crystal & space group & case & theory & remark & result \\
\hline
calcium yttrium zirconium phosphide (CaY2ZrP4) & P2/m, No. 10 & neutral yttrium vacancy (V_Y) (site 2 of 2), periodic cell with 32 atoms & r2SCAN meta-GGA & - & density of states within about 0.4 eV of the Fermi level 0.358 states/eV per atom \\
zirconium tantalum carbide (Zr4TaC4) & I4/m, No. 87 & (100) surface, 14.5 Å thick film & r2SCAN meta-GGA & - & density of states within about 0.2 eV of the Fermi level 0.457 states/eV per atom \\
Ta6V7 intermetallic & R-3m, No. 166 & (10-11) surface, 4.3 Å thick film & HSE06 hybrid DFT & - & density of states within about 0.2 eV of the Fermi level 0.935 states/eV per atom \\
aluminum oxide & Pbcn, No. 60 & palladium incorporated on the aluminum sublattice (Pd_Al), substitution level 1/16 & HSE06 hybrid DFT & - & substitution energy 7.89 eV \\
Co6Pd intermetallic & R-3m, No. 166 & - & PET-OMat-S (machine-learned potential) & - & energy of formation 0.07 eV per atom \\
Al4In4P5Sb3 & Pm, No. 6 & neutral antimony-on-phosphorus antisite (Sb_P) (site 5 of 5), 64-atom supercell, referenced to the pure elements & r2SCAN meta-GGA & - & defect formation energy 0.75 eV \\
copper gold oxide (CuAuO2) & P63/mmc, No. 194 & sulfur incorporated on the oxygen sublattice (S_O), substitution level 1/16 & HSE06 hybrid DFT & - & density of states within about 0.4 eV of the Fermi level 0.177 states/eV per atom; largest spin moment on one atom 1.004 μB \\
BrClHTl(010) surface & Cm, No. 8 & 15.0 Å thick film & HSE06 hybrid DFT & - & electron affinity 2.22 eV \\
silver antimony sulfide(100) surface & Pnma, No. 62 & 6.2 Å thick film & r2SCAN meta-GGA & - & surface energy 0.39 J/m² \\
nickel tin antimonide (Ni8Sn2Sb) & Immm, No. 71 & (001) surface, 16.4 Å thick film & N12 & - & density of states within about 0.2 eV of the Fermi level 0.686 states/eV per atom \\
CuHf2Bi3 & P-4m2 & As substituting for Bi (8-fold site), 1 in 12 & DFT-LDA & doubtful: it includes the strain energy of another functional's geometry & substitution energy -0.89 eV \\
half-Heusler MnRhSb(110) surface & - & 6.4 Å thick film & PBEsol+DMFT & - & largest lasting moment of a d shell in the paramagnet 3.994 μB; largest instantaneous moment of a d shell 4.076 μB \\
vanadium platinum selenide (VPtSe4) & C2/m, No. 12 & - & rVV10 & - & density of states within about 0.4 eV of the Fermi level 0.479 states/eV per atom; spin polarisation near the Fermi level 50.66 %; largest spin moment on one atom 1.129 μB \\
K$_{3}$ReH$_{6}$ & Fm$\bar{3}$m & K-site Rb (6-fold site), 1 in 12 & MS-PBEl & - & net spin moment of the cell 8 μB; largest spin moment on one atom 1.823 μB \\
indium gallium arsenide (InGaAs2) & Cmmm, No. 65 & - & GGA-PBEsol & - & bulk modulus 54 GPa \\
Rh3Cu4 intermetallic & I4/mmm, No. 139 & - & SevenNet-0 (machine-learned potential) & - & energy of formation 0.07 eV per atom \\
copper aluminum diselenide & R3m, No. 160 & zinc incorporated on the aluminum sublattice (Zn_Al), substitution level 1/7 & r2SCAN meta-GGA & - & lattice constant a 3.955 Å; lattice constant c 19.31 Å; mean distance from the doped site to its 4 nearest neighbours 2.503 Å; change in volume per atom -0.125 % \\
chromium titanium hafnium nitride (CrTiHfN3) & P3m1, No. 156 & (11-20) surface, 7.7 Å thick film & HSE03 & not the ground state & computed band gap 0.00 eV \\
CN2Nb2V & P3m1, No. 156 & neutral nitrogen self-interstitial (N_i), 48-atom supercell, referenced to the pure elements & r2SCAN meta-GGA & - & defect formation energy 3.24 eV \\
ScIn2N3 & P-3m1 & - & r2SCAN meta-GGA & - & mean electron mass 0.18 electron masses \\
Fe5Pt3Pd2 intermetallic & P4/mmm, No. 123 & (110) surface, 7.6 Å thick film & EAM (force field) & - & surface energy 2.28 J/m² \\
titanium tungsten nitride (TiWN2) & P3m1, No. 156 & (11-20) surface, 7.6 Å thick film & r2SCAN meta-GGA & - & surface energy 1.24 J/m² \\
Zr2N2O & C2/m & (010) surface, 8.5 Å film & MACE-MPA-0+D3(BJ) (machine-learned potential) & - & surface energy 1.54 J/m² \\
Mg4VO5 & I4/m & (001) surface, 4.2 Å film & N12-SX & not the ground state & computed band gap 1.27 eV \\
PtPd3Ni4 intermetallic & I4/mmm, No. 139 & (100) surface, 3.8 Å thick film & r2SCAN meta-GGA & - & surface energy 1.94 J/m² \\
barium ytterbium bismuth oxide (Ba2YbBiO6) & R-3, No. 148 & neutral oxygen vacancy (V_O), 30-atom supercell, referenced to the pure elements & r2SCAN+rVV10 & doubtful: it includes the strain energy of another functional's geometry & defect formation energy 2.57 eV \\
lanthanum disilicate & C2/m, No. 12 & - & GGA-PBEsol & - & mean electron mass 0.61 electron masses \\
Cl6InKTiTl & R3, No. 146 & - & GGA-PBEsol & - & energy of formation -1.42 eV per atom \\
CaCl4I2RbV & C2, No. 5 & - & r2SCAN meta-GGA & - & largest spin moment on one atom 1.905 μB; energy of mixing from RbCaVCl6 and RbCaVI6 in the P312 structure -39.23 meV/atom \\
ZnIn2SSe3 & P1 & neutral Se-on-S antisite, 35-atom cell & HSE06 hybrid DFT & - & mean outward shift of the defect site's first shell of neighbours 0.053 Å; largest shift of a host atom 0.074 Å \\
potassium calcium arsenide (KCaAs) & P4/nmm, No. 129 & (100) surface, 10.1 Å thick film & GGA-PBEsol & - & surface energy 0.49 J/m² \\
Hf3Se6Te4Zr2 & P3m1, No. 156 & neutral zirconium vacancy (V_Zr) (site 2 of 2), 45-atom supercell, referenced to the pure elements & HSE06+D3(BJ) & doubtful: it includes the strain energy of another functional's geometry & defect formation energy 5.57 eV \\